Calculated properties

compound, case, functional, remark, "spacing of the (q/q−1) and (q+1/q) charge transition levels, U_eff = ε(q/q−1) − ε(q+1/q), at q = +1 [eV]"
C vacancy near the interface of a SiO2 layer on 4H-SiC(11-20), "0.7 Å into the 4H-SiC from interface 1, at a site bonded to 4 Si", TASK, one site in one model; the defect moves or rebonds away from this site; includes a wider rearrangement of the stack; not converged with the cell's size; the same calculation in HSE06 missed its lab check, -0.60